Calculated properties

Task: estimate the transition-state theory on ωB97M-V//r²SCAN+rVV10 result for the reaction N-H* + Ru(EtCp)2 → N-Ru(EtCp)* + EtCpH (Ru(EtCp)2 = bis(ethylcyclopentadienyl)ruthenium) at a full inhibitor layer of butanoic acid (bound by nPrCOOH + NH2* → C4H7O2* + NH3; 4.3 per nm²) on a-Si₃N₄ with an areal density of 4.3 per nm² for NH₂ and 4.3 per nm² for NH (1.16 nm² supercell, gas pressure 10 Pa) (remark: not checked against measurements; from a constrained structure, not a true saddle; its edge-sharing tetrahedra may be unusually reactive; one patch of a glass that a learned potential made; the slab has a lower form; with estimated vibrations).
Answer: Arrhenius activation energy for reaction from the adsorbed state (250 °C) 6.41 eV, log k (base 10, k in s⁻¹) for the surface reaction from the adsorbed state at 250 °C -48.8 and log10 of the reaction probability per surface collision at 250 °C -58.7

Task: estimate the transition-state theory on optB88-vdW//r²SCAN+rVV10 result for the reaction [C3H8Si]H* + RuO4 → [C3H8Si]ORuO2(OH)* at a full inhibitor layer of (dimethylamino)trimethylsilane (bound by SiMe3(NMe2) + H* → SiC3H9* + C2H7N; 2.8 per nm²), less one molecule per cell, on amorphous SiO2 with 4.1 OH per nm² (1.45 nm² cell, gas at 10 Pa) (remark: not checked against measurements; one patch of a glass that a learned potential made; the slab has a lower form; with estimated vibrations).
Answer: Arrhenius activation energy for reaction from the adsorbed state (250 °C) 1.28 eV, log k (base 10, k in s⁻¹) for the surface reaction from the adsorbed state at 250 °C -0.7, log10(k_rev/s⁻¹) at 250 °C 0.0 and log10 of the reaction probability per surface collision at 250 °C -12.1

Task: estimate the transition-state theory on r²SCAN+rVV10 result for the reaction Ta(NMe2)5 → C10H29N5Ta* + H* (by C-H scission; Ta(NMe2)5 = pentakis(dimethylamido)tantalum) at a full inhibitor layer of bis(dimethylamino)dimethylsilane (bound by SiMe2(NMe2)2 → SiC6H17N2* + ½ H2; 1.9 per nm²) on bare Ru(0001) (1.57 nm² cell, gas at 10 Pa) (remark: not checked against measurements; an unconfirmed saddle; the inhibitors move aside, over an unknown barrier; with estimated vibrations).
Answer: Arrhenius activation energy for reaction from the adsorbed state (250 °C) 1.57 eV, log10(A / s⁻¹) for the reaction from the adsorbed state at 250 °C 9.6, log k (base 10, k in s⁻¹) for the surface reaction from the adsorbed state at 250 °C -5.6 and log10 of the reaction probability per surface collision at 250 °C -19.3

Task: estimate the transition-state theory on optB88-vdW//r²SCAN+rVV10 result for the reaction HfCl4 → HfCl3* + Cl* at a full inhibitor layer of 1,3-diisopropylimidazol-2-ylidene (bound by IiPr → C9H15N2* + ½ H2; 1.3 per nm²) on bare tungsten(110) (1.48 nm² supercell, gas pressure 10 Pa) (remark: not checked against measurements; with estimated vibrations).
Answer: Arrhenius activation energy for reaction from the adsorbed state (250 °C) 0.07 eV, log k (base 10, k in s⁻¹) for the surface reaction from the adsorbed state at 250 °C 12.4, log10(k_rev/s⁻¹) at 250 °C 11.0 and log10 of the gross forward rate per site in s⁻¹ at 250 °C, not corrected for the reverse reaction 4.1

Q: What does transition-state theory on optB88-vdW//r²SCAN+rVV10 give for the reaction Hf(OiPr)4 → Hf(OiPr)3* + OiPr* (Hf(OiPr)4 = tetraisopropoxohafnium) at a full inhibitor layer of acetylacetone (enol) (bound by Hacac → C5H7O2* + ½ H2; 2.7 per nm²) on bare copper(111) (1.48 nm² supercell, gas pressure 10 Pa) (remark: not checked against measurements; an unconfirmed saddle; the inhibitors move aside, over an unknown barrier; with estimated vibrations)?
A: The Arrhenius activation energy for reaction from the adsorbed state (250 °C) is 0.49 eV, the log k (base 10, k in s⁻¹) for the surface reaction from the adsorbed state at 250 °C is 8.3 and the log10 of the gross forward rate per site in s⁻¹ at 250 °C, not corrected for the reverse reaction is 3.5.

Task: estimate the transition-state theory on ωB97M-V//r²SCAN+rVV10 result for the reaction C4H10O3P* + H2 → BuPO3H2 + H* at a full inhibitor layer of butylphosphonic acid (bound by BuPO3H2 + OH* → PC4H10O3* + H2O; 5.4 per nm²) on amorphous Al₂O₃ with 7.2 OH/nm² (1.11 nm² supercell, gas pressure 10 Pa) (remark: r2SCAN+rVV10 missed its lab check on layers' densities and losses; a higher saddle may lie on the way; one patch of a glass that a learned potential made; the reference surface relaxed to a lower form; the slab has a lower form).
Answer: Arrhenius activation energy for reaction from the adsorbed state (250 °C) 2.01 eV, log k (base 10, k in s⁻¹) for the surface reaction from the adsorbed state at 250 °C -8.8, log10(k_rev/s⁻¹) at 250 °C 10.4 and log10 of the reaction probability per surface collision at 250 °C -21.8

Task: estimate the transition-state theory on ωB97M-V//r²SCAN+rVV10 result for the reaction O-H* + SiH4 → O-SiH3* + H2 on amorphous HfO₂ with 6.7 OH/nm² (1.19 nm² supercell, gas pressure 10 Pa) (remark: r2SCAN+rVV10 missed its lab check on sticking probabilities; one patch of a glass that a learned potential made).
Answer: Arrhenius activation energy for reaction from the adsorbed state (250 °C) 0.86 eV, log k (base 10, k in s⁻¹) for the surface reaction from the adsorbed state at 250 °C 2.9, log10(k_rev/s⁻¹) at 250 °C 0.3 and log10 of the reaction probability per surface collision at 250 °C -8.2